First-principles data

| Crystal | Space group | System | Theory | Remark | Result |
|---|---|---|---|---|---|
| VO | I-4m2 | - | HSE06 hybrid DFT | - | calculated band gap 0.00 eV |
| Mn2HfTeO8 | Cmmm | spins alternating (001) planes | optB86b-vdW+U | doubtful: it includes the strain energy of another functional's geometry | energy relative to the ferromagnetic start -550.9 meV per Mn atom |
| Ba2FePbO6 | Fm-3m | - | DFT-LDA | not the ground state | density of states within about 0.2 eV of the Fermi level 0.266 states/eV per atom; spin polarisation near the Fermi level -62.93 %; largest spin moment on one atom 2.664 μB |
| Zr4CoNi | I422 | - | mBEEF | - | density of states within about 0.2 eV of the Fermi level 1.114 states/eV per atom |
| Cu4In4Se7S | Imm2 | - | r2SCAN meta-GGA | - | lattice constant a 8.192 Å; lattice constant b 8.203 Å; lattice constant c 11.49 Å; density 5.582 g/cm³; mean distance to the nearest neighbour 2.431 Å; shortest distance from In to its first shell of neighbours 2.534 Å |
| Rb2Se5 | C2/m | - | HSE06 hybrid DFT | - | mean distance from the Rb site to its 9 nearest neighbours 3.636 Å |
| ordered Hf0.5Ti0.5Rh3 | P4/mmm | -2.4% biaxial strain in the (001) plane | HSE06 hybrid DFT | - | density of states within about 0.2 eV of the Fermi level 0.580 states/eV per atom; mean in-plane stress, positive in tension -11.14 GPa |
| InAl4N2P3 | I-4m2 | on the lattice of GaAl4N2P3 | HSE06 hybrid DFT | doubtful | calculated smallest direct gap 0.403 eV |
| Cr5Al | C2/m | - | rev-vdW-DF2 | doubtful: it includes the strain energy of another functional's geometry | formation energy -0.03 eV per atom |
| MgHfF6 | P-31c | - | DFT-LDA | - | calculated smallest direct gap 7.720 eV |
| Zr2TaMn3 | P4/mmm | -0.8% uniaxial strain along [001] | DFT (PBEsol) | - | mean transverse strain 0.215 % |
| LuOF | R-3m | - | PET-OMat-S (machine-learned potential) | - | volume 12.4 Å³ per atom |
| Tl3SeO3F3 | R3m | - | DFT (PBEsol) | doubtful: two programs disagree under PBEsol | median energy of the optical transitions 5.494 eV |
| Ta5Pb | Cmmm | - | HSEsol | - | lowest optical phonon at the zone centre (negative if imaginary) 67.58 cm⁻¹ |
| Pb3Hg3S4Te2 | P3m1 | - | MACE-MPA-0 (machine-learned potential) | - | formation energy -0.25 eV per atom |
| Fe3Co4Si2 | P-3m1 | - | r2SCAN meta-GGA | - | net magnetic moment 1.48 μB per atom |